Simulation summary

transition-state theory on HSE06-D3(BJ)//r2SCAN+rVV10 predicts that MoO2Cl2 adsorbed on a full inhibitor layer of acetic acid (bound by AcOH + OH* → C2H3O2* + H2O; 4.1 per nm²) on amorphous MoO3 with an OH density of 4.1 nm⁻², as a model of native Mo oxide (in-plane cell area 1.46 nm², pressure of the gas 10 Pa) (remark: not checked against measurements; a structure isn't fully relaxed; one patch of a glass that a learned potential made; the reference layer relaxed to a lower form; with estimated vibrations) has a log10(equilibrium coverage) of the molecularly adsorbed species at 400 °C, as a fraction of sites and with reactions neglected of -8.5.